r²SCAN+U run on monoclinic Bi2NiInO6 (Pc) finished: modulus of rigidity = 59.0 GPa, elastic modulus = 154 GPa, transverse contraction ratio = 0.31, calculated density = 8.92 g cm⁻³, bulk modulus −V(∂P/∂V) = 135 GPa, universal anisotropy index (5G_V/GR + KV/KR − 6) = 0.12
r²SCAN+rVV10 run on monoclinic Bi2SbSe4 (C2/m) finished: modulus of rigidity = 9.7 GPa, elastic modulus = 27.0 GPa, transverse contraction ratio = 0.39, calculated density = 6.75 g cm⁻³, bulk modulus −V(∂P/∂V) = 40.7 GPa, universal anisotropy index (5G_V/GR + KV/KR − 6) = 0.74
r²SCAN+rVV10 run on tetragonal Cs2CaCdBi2 (P-4m2) finished: modulus of rigidity = 9.1 GPa, elastic modulus = 23.5 GPa, transverse contraction ratio = 0.30, calculated density = 5.74 g cm⁻³, bulk modulus −V(∂P/∂V) = 19.5 GPa, universal anisotropy index (5G_V/GR + KV/KR − 6) = 1.8
DFT-r2SCAN run on triclinic Sr7Ir4O19 (P-1) finished: modulus of rigidity = 56.7 GPa, elastic modulus = 145 GPa, transverse contraction ratio = 0.28, calculated density = 7.13 g cm⁻³, bulk modulus −V(∂P/∂V) = 107 GPa, universal anisotropy index (5G_V/GR + KV/KR − 6) = 0.10
DFT-r2SCAN run on tetragonal Ga4Al (P4/mmm) finished: modulus of rigidity = 7.7 GPa, elastic modulus = 22.2 GPa, transverse contraction ratio = 0.44, calculated density = 5.31 g cm⁻³, bulk modulus −V(∂P/∂V) = 59.1 GPa, universal anisotropy index (5G_V/GR + KV/KR − 6) = 12
DFT-r2SCAN run on tetragonal NbCuGeSi (P4/nmm) finished: modulus of rigidity = 99.7 GPa, elastic modulus = 248 GPa, transverse contraction ratio = 0.24, calculated density = 7.33 g cm⁻³, bulk modulus −V(∂P/∂V) = 161 GPa, universal anisotropy index (5G_V/GR + KV/KR − 6) = 0.12
DFT-r2SCAN run on tetragonal TiAgIn2 (P4/mmm) finished: modulus of rigidity = 42.9 GPa, elastic modulus = 111 GPa, transverse contraction ratio = 0.29, calculated density = 8.22 g cm⁻³, bulk modulus −V(∂P/∂V) = 87.7 GPa, universal anisotropy index (5G_V/GR + KV/KR − 6) = 0.40
r²SCAN+rVV10 run on monoclinic Na(H3PO4)(HSO4) (P21) finished: modulus of rigidity = 14.7 GPa, elastic modulus = 38.0 GPa, transverse contraction ratio = 0.29, calculated density = 2.36 g cm⁻³, bulk modulus −V(∂P/∂V) = 29.1 GPa, universal anisotropy index (5G_V/GR + KV/KR − 6) = 1.7